Calculated properties

- CoCp(CO)2 adsorbed on bare α-quartz SiO2(0001), closed by siloxane bridges, non-dissociative adsorption, θ = 0.70 nm⁻²: HSE06-D3//r2SCAN+rVV10 (remark: not checked against measurements) adsorption energy, defined as E(adsorbate/surface) − E(surface) − E(free adsorbate) -0.60 eV
- aniline adsorbed on bare α-Al2O3(0001), coverage 0.73 per nm², intact: RPBE-D3//r2SCAN+rVV10 adsorption energy, defined as E(adsorbate/surface) − E(surface) − E(free adsorbate) -1.97 eV
- H2S adsorbed on OH-terminated Si(111), with one OH on each top Si atom, non-dissociative adsorption, θ = 0.87 nm⁻²: CCSD(T)-corrected RPA+rSE//r2SCAN+rVV10 (remark: not checked against measurements; an idealized termination) adsorption energy, defined as E(adsorbate/surface) − E(surface) − E(free adsorbate) -0.38 eV
- TaF5(ads) on surface-fluorinated monoclinic-phase HfO2(-111) with 18.3 F per 100 Å², non-dissociative adsorption, θ = 0.76 nm⁻²: rev-vdW-DF2//r2SCAN+rVV10 (remark: not checked against measurements; counts from the monomer, though the vapour can be largely dimers; the surface is metastable, as it has a lower form; a bond of the surface opens) adsorption energy, defined as E(adsorbate/surface) − E(surface) − E(free adsorbate) -0.99 eV